Ag3AsO4 (silver arsenate) (No. 218), mercury incorporated on the silver sublattice, 16.7% Hg substitution
functional: OFR2
density of states within about 0.4 eV of the Fermi level: 0.117 states/eV per atom

hexagonal Pd2Ge (No. 189), lead incorporated on the palladium sublattice (11-fold site), 5.56% Pb substitution
functional: HSE
density of states within about 0.4 eV of the Fermi level: 0.196 states/eV per atom

Hf2FeIr2CuGa2 (No. 115), neutral vacant iridium site (site 1 of 2), 32-atom simulation cell
functional: r²SCAN
density of states within about 0.4 eV of the Fermi level: 0.487 states/eV per atom
spin polarisation near the Fermi level: 8.30 %
net spin moment of the cell: 2.96 μB
largest spin moment on one atom: 1.378 μB

NbMo2Pt (No. 131)
functional: optPBE-vdW
density of states within about 0.4 eV of the Fermi level: 1.135 states/eV per atom

Ca3Ni7SiGe (No. 160)
functional: HSEsol
density of states within about 0.4 eV of the Fermi level: 0.351 states/eV per atom
energy of mixing from Ca3Ni7Si2 and Ca3Ni7Ge2 in the R-3m structure: 3.072 meV/atom

ordered Sn3Te0.5Se1.5S2 (No. 1)
functional: GGA-PBEsol
density of states within about 0.4 eV of the Fermi level: 0.359 states/eV per atom
energy of mixing from Sn3Te2S2 and Sn3Se2S2 in the C2/m structure: 4.056 meV/atom

MoRu7Co2 (No. 8)
functional: r²SCAN
density of states within about 0.4 eV of the Fermi level: 1.014 states/eV per atom

Ta3RhCo8 (P2/m), V substituting for Ta (next to 12 Co), 1 in 6
functional: r²SCAN
density of states within about 0.4 eV of the Fermi level: 0.807 states/eV per atom

L11 PtCu (R-3m), Sn substituting for Pt, 12.5% Sn
functional: r²SCAN
density of states within about 0.4 eV of the Fermi level: 0.360 states/eV per atom

TiAl2 (Cmmm), Ru substituting for Al (site 1 of 3), 6.25% Ru
functional: HSE
density of states within about 0.4 eV of the Fermi level: 0.393 states/eV per atom

URu2Si2 (No. 12), yttrium incorporated on the uranium sublattice, sublattice concentration 1/6
functional: HISS
density of states within about 0.4 eV of the Fermi level: 0.309 states/eV per atom
spin polarisation near the Fermi level: 0.69 %
net spin moment of the cell: 2.235 μB
largest spin moment on one atom: 1.963 μB

ordered Ta2Ga0.5Al0.5C (No. 187), boron incorporated on the carbon sublattice, sublattice concentration 1/8
functional: HSE
density of states within about 0.4 eV of the Fermi level: 0.261 states/eV per atom

VRh2Ga (P4/mmm), neutral Ga-on-Rh antisite, 32-atom cell
functional: AM05
density of states within about 0.4 eV of the Fermi level: 0.650 states/eV per atom

Sr5Pd2Ag (Fmmm), neutral Sr interstitial, 32-atom cell
functional: HSE
density of states within about 0.4 eV of the Fermi level: 0.532 states/eV per atom

Chevrel-phase YMo6S8 (No. 148)
functional: SOGGA
density of states within about 0.4 eV of the Fermi level: 0.374 states/eV per atom

ScCo2ZnGe2 (P-3m1)
functional: WC
density of states within about 0.4 eV of the Fermi level: 0.664 states/eV per atom